DFT results

## AgCuPt₂Mn₄ in C222
optB86b-vdW results
remark: not the ground state; doubtful: it includes the strain energy of another functional's geometry
energy of mixing from Mn2PtCu and Mn2PtAg in the I-4m2 structure: 10.62 meV/atom